{"formula": "YbFe2O4", "sg": "R-3m", "xc": "PBE+U", "spin contribution to the Yb magnetic moment [μB]": 0.66, "spin contribution to the Fe magnetic moment [μB]": 3.72, "spin contribution to the O magnetic moment [μB]": 0.16}